DFT results

At the VASP (PBEsol, Makov-Payne) level, threefold vacancy in HfO2 at Δμ(O) = −2 eV shows a relaxation energy of the first electron of 1.08 eV and a binding energy of 0.000 eV.